Simulation summary

crystal, system, theory, remark, relative energy E_rel with the polar configuration as reference [meV per 4-atom cell]
"an SnS-type monolayer of Sn2SeTe (Sn and Se above, Sn and Te below)", "in a form with no polar shift, on its own relaxed lattice", r2SCAN+rVV10, not checked against measurements, 55.07